Simulation summary

With r²SCAN+rVV10, we obtain for the 189Os Mössbauer spectrum of RbLiOsCl6 in P312 a nuclear quadrupole coupling constant of osmium of -28.75 mm/s, an electric field gradient Vzz at Os of -40.4 ×10²¹ V/m² and a ηQ(Os) of 0.00.
Calculations on La3FeCu in C2/m with DFT-r2SCAN yield an electric field gradient Vzz at Fe of 3.86 ×10²¹ V/m², a ηQ(Fe) of 0.11, an electric field gradient Vzz at Cu of -5.34 ×10²¹ V/m², a ηQ(Cu) of 0.26, an absolute value of the nuclear quadrupole coupling constant of copper of 28.4 MHz and a highest NQR transition frequency for Cu of 14.4 MHz.
With r²SCAN with HSE06 band edges, we obtain for a Mo atom occupying a vanadium lattice site in scheelite-type scandium vanadate in I4_1/a (in the growth that favours it most) a defect formation energy of the +1 charge state for EF at the valence band edge of -2.71 eV and a defect formation energy of the 0 charge state for EF at the valence band edge of 0.45 eV.
Calculations on MgV4Ru5 in P4/mmm with r²SCAN+SOC yield a MAE density of 0.072 MJ/m³ and an E_MCA of 0.015 meV per magnetic atom.
Calculations on a Ta atom occupying a U lattice site in tetragonal ULi4O5 in I4/m (in the growth that favours it most) with r²SCAN with HSE06 band edges yield a defect formation energy of the 0 charge state for EF at the valence band edge of 1.39 eV and a defect formation energy of the -1 charge state for EF at the valence band edge of 2.53 eV.
With DFT-r2SCAN, we obtain for monoclinic IrRh2K3Se6 in C2/m an electric field gradient Vzz at Ir of 7.55 ×10²¹ V/m², a ηQ(Ir) of 0.00, an absolute value of the nuclear quadrupole coupling constant of iridium of 149 MHz and a highest NQR transition frequency for Ir of 74.5 MHz.
With DFT-r2SCAN, we obtain for rhombohedral InPtRu2Sc4 in R-3m an electric field gradient Vzz at Pt of 3.18 ×10²¹ V/m² and a ηQ(Pt) of 0.00.
Calculations on orthorhombic YO(NO3) (yttrium oxynitrate) in Aem2 with r²SCAN+rVV10 shifted to the HSE06 gap yield a photon energy at which the direct absorption coefficient reaches 10 μm⁻¹ of 6.23 eV.
Calculations on orthorhombic PtNb in Pmma with DFT-r2SCAN yield an energy above the hull (EAH) of 18 meV per atom, a DOS at EF of 0.54 per eV per atom and a Sommerfeld parameter γ from the bare DOS at EF of 2.54 mJ/(mol K²).
With r²SCAN+SOC, we obtain for hole carriers in orthorhombic SnSr2S3F2 in Pnma a thermopower at 300 K for a doping level of 1e+18 cm⁻³ of 610 μV/K, a thermopower at 300 K for a doping level of 1e+19 cm⁻³ of 413 μV/K, a thermopower at 300 K for a doping level of 1e+20 cm⁻³ of 228 μV/K and a thermopower at 300 K for a doping level of 1e+21 cm⁻³ of 94 μV/K.
With DFT-HSE06, we obtain for orthorhombic Sr4N2F5 in Immm a maximum absolute site-projected moment within N spheres of 0.21 μ_B.
Calculations on Au-197 Moessbauer spectrometry of tetragonal AuPd6Ta in P4/mmm with DFT-r2SCAN yield an electric quadrupole splitting at the gold nucleus of 0.44 mm/s, an electric field gradient Vzz at Au of 4.19 ×10²¹ V/m² and a ηQ(Au) of 0.00.
Calculations on a Bi2Te2Se(0001)/SrTa2O6(101) stack with r²SCAN+rVV10 with HSE06 band edges (remark: this method missed its lab check) yield a conduction band step from SrTa2O6 to Bi2Te2Se of -3.07 eV.
Calculations on the MnP-structured PdSi(111)/Cd(0001) interface with r²SCAN+rVV10 yield a metal–substrate work of adhesion Wa (not exceeding 2σ_metal) of 1.00 J/m^2.
Calculations on the 197Au Mössbauer spectrum of Rb6AuBr2Cl3 in C2/m with r²SCAN+rVV10 yield an electric quadrupole splitting at the gold nucleus of 0.17 mm/s, an electric field gradient Vzz at Au of 1.60 ×10²¹ V/m² and a ηQ(Au) of 0.23.
With r²SCAN+U, we obtain for triclinic BaCoS2O8 in P-1 (at 300 K) a phonon thermal conductivity along the a axis of 1.5 W m⁻¹ K⁻¹, a κph ∥ b of 1.5 W m⁻¹ K⁻¹ and a lattice thermal conductivity κl in the c direction of 1.2 W m⁻¹ K⁻¹.
Calculations on the 193Ir Mössbauer spectrum of MgNi2Ir in Cmmm with DFT-r2SCAN yield an electric quadrupole splitting at the iridium nucleus of 0.22 mm/s, an electric field gradient Vzz at Ir of 1.32 ×10²¹ V/m² and a ηQ(Ir) of 0.71.
Calculations on Au-197 Moessbauer spectrometry of tetragonal AuAg3Pd12 in P4/mmm with DFT-r2SCAN yield an electric quadrupole splitting at the gold nucleus of -0.03 mm/s, an electric field gradient Vzz at Au of -0.29 ×10²¹ V/m² and a ηQ(Au) of 0.00.
With DFT-r2SCAN, we obtain for Ir-193 Moessbauer spectrometry of tetragonal IrLaBN in P4/nmm an electric quadrupole splitting at the iridium nucleus of 8.48 mm/s, an electric field gradient Vzz at Ir of 55.0 ×10²¹ V/m² and a ηQ(Ir) of 0.00.
Calculations on monoclinic SnPd2BaS4 in C2 with r²SCAN shifted to the HSE06 gap yield a n at 589 nm of 2.82.
Calculations on Rh(111) on K-ended KMgF3(001) (cubic perovskite structure) with r²SCAN+rVV10 yield an equilibrium interface separation deq of 2.89 Å.
Calculations on B2 cobalt aluminide with DFT-r2SCAN yield a Re(ε) at 633 nm of 2.1.
Calculations on monoclinic FeCaCl6 in C2/c with r²SCAN+U+rVV10 yield a dNN(Fe–Cl) of 2.30 Å and a dNN(Ca–Cl) of 2.71 Å.
Calculations on orthorhombic Au2Pd3Mn3 in Pmmm with DFT-r2SCAN yield an electric field gradient Vzz at Au of 8.52 ×10²¹ V/m², a ηQ(Au) of 0.69, an absolute value of the nuclear quadrupole coupling constant of gold of 113 MHz and a highest NQR transition frequency for Au of 60.7 MHz.
Calculations on a F atom occupying a S lattice site in orthorhombic iron disulfide with DD-RSH-CAM yield an ε(0/-1) − Ev of 1.72 eV and an Ec − ε(0/-1) of 0.45 eV.
With DFT-r2SCAN, we obtain for tetragonal AuMgSr in P4/nmm an electric field gradient Vzz at Au of -5.06 ×10²¹ V/m², a ηQ(Au) of 0.00, an absolute value of the nuclear quadrupole coupling constant of gold of 66.9 MHz and a highest NQR transition frequency for Au of 33.5 MHz.
With r²SCAN+SOC, we obtain for tetragonal Ir2MnZr in P4/mmm a manganese orbital moment m_orb for S ∥ c of 0.049 μ_B, an iridium orbital moment m_orb for S ∥ c of 0.026 μ_B, an orbital moment μL of Mn for b-axis magnetisation of 0.045 μ_B and an orbital moment μL of Ir for b-axis magnetisation of 0.007 μ_B.
With DFT-r2SCAN, we obtain for monoclinic ScP3O9 (scandium metaphosphate) in Cc a one-dimensional r.m.s. amplitude of vibration of scandium atoms at 0 K of 0.042 Å, a one-dimensional r.m.s. amplitude of vibration of phosphorus atoms at 0 K of 0.042 Å and a one-dimensional r.m.s. amplitude of vibration of oxygen atoms at 0 K of 0.062 Å.
With r²SCAN+SOC, we obtain for orthorhombic Fe4Mn in Fmmm an orbital moment μL of Mn for b-axis magnetisation of 0.004 μ_B and a manganese orbital moment m_orb for S ∥ a of 0.004 μ_B.
Calculations on tetragonal BaCuSF (barium copper sulfur fluoride) in P4/nmm with r²SCAN+SOC yield an intrinsic carrier conc. (T = 900 K) of 1.5e+15 per cm³.
With r²SCAN+SOC, we obtain for tetragonal Au2PdFe in P4/mmm an iron orbital moment m_orb for S ∥ c of 0.038 μ_B, a palladium orbital moment m_orb for S ∥ c of 0.012 μ_B, a m_orb(Fe) for M ∥ [110] of 0.001 μ_B and a m_orb(Pd) for M ∥ [110] of 0.001 μ_B.
Calculations on monoclinic Cu3POSe3 in Cm with DFT-r2SCAN yield a one-dimensional r.m.s. amplitude of vibration of copper atoms at 298 K of 0.150 Å, a one-dimensional r.m.s. amplitude of vibration of phosphorus atoms at 298 K of 0.091 Å, a one-dimensional r.m.s. amplitude of vibration of oxygen atoms at 298 K of 0.112 Å and a one-dimensional r.m.s. amplitude of vibration of selenium atoms at 298 K of 0.108 Å.